DFT results

According to PBEsol ΔSCF on r2SCAN+rVV10 geometries, a surface Ta atom (bonded to 5 N, and to N of the adsorbate; 0.5 Å below the adsorbate-free surface's top heavy atom; one of 2 alike) beside intact adsorbed Sn(NMe2)4 on distorted form of the adsorbate-free c-TaN(100) surface (adsorbed at an areal density of 0.65/nm²) (remark: its lab check passed, but had no case like this; the thin slab distorts; the surface is metastable, as it has a lower form; the slab is probably too thin, so it may be 0.4 eV off; at best metastable, as a reacted form is lower) has a Ta 4f7/2 core-level shift with respect to the substrate line of -0.18 eV.